Computed values

compound & space group & system & method & remark & result \\
\hline
Al1 N4 Sc3 & P4/mmm, tetragonal & [110] axis strained uniaxially by +2.4% & PBEsol & - & energy relative to the unstrained structure 6.129 meV atom⁻¹; axial stress under uniaxial loading (tensile positive) 7.640 GPa \\
Co1 O1 & R3m, rhombohedral & -3% biaxial strain parallel to (0001) & PBEsol & doubtful: the cells may differ in a second way, such as a distortion that only some of them made, so their differences needn't come from the stated change & magnetization M 0.02 μB/atom \\
cubic GaSb & - & [001] axis strained uniaxially by -1.6% & LDA & - & mean atomic volume 27.6 Å³/atom \\
Bi2 Cd1 O6 & C2/m, monoclinic & - & PBEsol & - & average nearest-neighbor distance at the 4-coordinate Bi site 2.095 Å \\
Ba1 S3 Ti1 & P4mm, tetragonal & - & PBEsol & - & formation energy -1.69 eV per atom \\
CaAgAs & P63/mmc & on the lattice of SrAgAs & PBEsol & - & mean NN distance 2.835 Å; average nearest-neighbor distance at the 12-coordinate Ca site 3.320 Å \\
Al4 N1 P3 & P$\bar{4}$3m, cubic & - & PET-OMAD-S (machine-learned potential) & - & lowest zone-center optical phonon frequency (negative if imaginary) 147.4 cm⁻¹ \\
Cd3 P1 Sb1 & Cmme, orthorhombic & - & r2SCAN & doubtful & electronic density of states near the Fermi level (within about 0.2 eV) 0.242 states/eV per atom \\
C1 Ge2 Si1 & P3m1, trigonal & +3% biaxial strain parallel to (0001) & RPBE & doubtful & electronic density of states near the Fermi level (within about 0.2 eV) 0.087 states/eV per atom \\
Ni13Ga8Ge & C2/m & - & PBE & - & formation energy -0.37 eV per atom \\
Ga1 In1 Sc2 Se6 & R3, rhombohedral & - & HSEsol & - & calculated direct band gap 1.616 eV \\
In1 Li2 Rh1 & F$\bar{4}$3m, cubic & - & PW91 & - & formation energy -0.38 eV per atom \\